[r2SCAN shifted to the HSE06 gap] Ca2Zr7O16 in R-3, #148: onset of direct absorption at 1 per μm = 5.80 eV, calculated onset above band gap = 0.31 eV, onset of direct absorption at 10 per μm = 6.14 eV, direct absorption at 589 nm = 0.00 per μm, efficiency of an ideal solar cell 0.5 μm thick by direct absorption = 0.0 %
[r²SCAN] V2AuSn in I4/mmm, #139: nearest neighbours (Au–Sn) = 2.84 Å, nearest neighbours (V–V) = 2.84 Å
[r²SCAN] ZrMoP in P-62m, #189: reflectance (450 nm) = 51 %, reflectance (550 nm) = 54 %, reflectance (633 nm) = 53 %, reflectance (650 nm) = 52 %
[r²SCAN] La2Pd6Al in R-3m, #166: colour CIELAB (L*) = 76, colour CIELAB (a*) = -3, colour CIELAB (b*) = -1, colour CIELAB (C*) = 4
[r²SCAN] ZrNiGe in P63mc, #186: volume = 15.9 Å³/atom
[r2SCAN+rVV10] Cs2Ca2BiAs in P4mm, #99: mean electron effective mass = 0.22 m_e
[r2SCAN+rVV10] C14H13PS in P21, #4: energy above hull = 120 meV/atom, cohesive energy = 5.03 eV/atom, density = 1.38 g/cm³
[r2SCAN+rVV10] C17H15NO5 in P-1, #2: field gradient Vzz (N) = -2.51 ×10²¹ V/m², field gradient's asymmetry (N) = 0.12, quadrupole coupling size (N) = 1.24 MHz, highest NQR line (N) = 0.969 MHz
[r2SCAN+rVV10] Ba2OS in Pmn21, #31: quadrupole coupling size (S) = 1.65 MHz, highest NQR line (S) = 0.933 MHz
[r²SCAN] TaMn2Ni9 in P4/mmm, #123: unscreened plasma energy of free electrons = 3.47 eV, least unscreened plasma energy over polarisations = 2.57 eV, sunlight absorbed by an opaque piece = 38 %, daylight through a 10 nm film = 13 %, width of hyperbolic range = 0.00 eV, mean interband ε2 from 800 to 2500 nm = 48
[r²SCAN] Cu8AlSi2 in Immm, #71: unscreened plasma energy of free electrons = 6.18 eV, least unscreened plasma energy over polarisations = 5.61 eV, lowest plasmon = 17.40 eV, plasmonic quality −ε1/ε2 at 633 nm = 0.80, sunlight absorbed by an opaque piece = 31 %, daylight through a 10 nm film = 33 %
[r²SCAN] YCu2Al3 in P6/mmm, #191: formation energy = -0.48 eV/atom
[r²SCAN] Sc2HfNiIr2Al3 in Amm2, #38: interband ε2 (3 eV) = 14, interband ε2 (5 eV) = 9.0
[r2SCAN+rVV10] NaTlB2Cl8 in R-3, #148: hole mass (in the ab plane) = 6.5 m_e, hole mass (along c) = 5.4 m_e
[r²SCAN] Nb2RhGa in Pmmm, #47: colour CIELAB (L*) = 80, colour CIELAB (a*) = 2, colour CIELAB (b*) = -1, colour CIELAB (C*) = 2
[r²SCAN] Mn2CuSb3 in P-4m2, #115: interband ε2 (3 eV) = 19, interband ε2 (5 eV) = 8.7
[r2SCAN+U] Sr2LaFe2O7 in I4/mmm, #139: nearest neighbours (Fe–O) = 1.94 Å, nearest neighbours (Sr–O) = 2.47 Å, nearest neighbours (La–O) = 2.69 Å
[r²SCAN] PbCuScSe3 in Cmcm, #63: hole mass (along a) = 0.31 m_e, hole mass (along c) = 1.1 m_e, hole mass (along b) = 2.8 m_e
[r2SCAN+rVV10] NH4BeF3 (ammonium trifluoroberyllate) in P21/c, #14: mean Bader charge (N) = -1.18 e, mean Bader charge (H) = 0.51 e, mean Bader charge (Be) = 1.78 e, mean Bader charge (F) = -0.88 e
[r²SCAN] PtAu2Sn4 in C2/m, #12: elastic constant (C11) = 158 GPa, elastic constant (C12) = 57.3 GPa, elastic constant (C13) = 54.0 GPa, elastic constant (C22) = 122 GPa, elastic constant (C23) = 79.0 GPa, elastic constant (C33) = 123 GPa
[r²SCAN] V2AuGa in P4/nmm, #129: net magnetic moment = 0.00 μB/atom
[r2SCAN+rVV10] K3CuAu2Cl9 in P-3m1, #164: formation energy = -1.25 eV/atom
[r²SCAN] Ba2Zn2B6O13 in P-1, #2: electron mass (at 3° from the normal to the ab plane) = 0.46 m_e, electron mass (at 14° from b) = 0.71 m_e, electron mass (at 16° from a) = 0.75 m_e
[r²SCAN] KIn2F7 in Immm, #71: r2SCAN gap without the coupling = 4.81 eV
[r2SCAN+U] double perovskite La2CoIrO6: mean Bader charge (La) = 2.16 e, mean Bader charge (Co) = 1.41 e, mean Bader charge (Ir) = 1.67 e, mean Bader charge (O) = -1.23 e
[r2SCAN+U] Co3Fe4(PO4)6 in P-1: elastic constant (C24) = 1.0 GPa, elastic constant (C25) = -9.5 GPa, elastic constant (C26) = -0.8 GPa, elastic constant (C34) = -10.3 GPa, elastic constant (C35) = -8.5 GPa, elastic constant (C36) = -1.7 GPa
[r2SCAN+rVV10] Sn5AsTe4 in I4: states at the Fermi level per eV per atom of its element (Sn 5s) = 0.16, states at the Fermi level per eV per atom of its element (Sn 5p) = 0.16, states at the Fermi level per eV per atom of its element (As 4s) = 0.026, states at the Fermi level per eV per atom of its element (As 4p) = 0.35, states at the Fermi level per eV per atom of its element (Te 5s) = 0.018, states at the Fermi level per eV per atom of its element (Te 5p) = 0.35
[r2SCAN shifted to the HSE06 gap] AcMgON in Pca21, #29: refractive index at long wavelengths = 2.25, electronic permittivity = 5.05, refractive index at 589 nm = 2.40, birefringence at long wavelengths = 0.059, birefringence at 589 nm = 0.129, onset of direct absorption at 1 per μm = 2.40 eV
[r²SCAN] La2NiRh3As4 in P-4m2, #115: resistivity times mean free path along worst axis = 35.0 ×10⁻¹⁶ Ω m²
[r²SCAN] Y3RhIr2ZnSn2 in Amm2, #38: mean Bader charge (Y) = 1.71 e, mean Bader charge (Rh) = -1.27 e, mean Bader charge (Ir) = -1.89 e, mean Bader charge (Zn) = -0.10 e, mean Bader charge (Sn) = 0.01 e
[r2SCAN+rVV10] Hg2ReO5(OH) in Cm: mean Bader basin volume (Hg) = 21.7 Å³, mean Bader basin volume (Re) = 10.8 Å³, mean Bader basin volume (O) = 15.5 Å³, mean Bader basin volume (H) = 1.4 Å³
[r²SCAN] CsKSiO3 in P-1, #2: electrons per atom (filled shells, O 2p) = 5.2, band centre from the valence band top (filled shells, O 2p) = -1.98 eV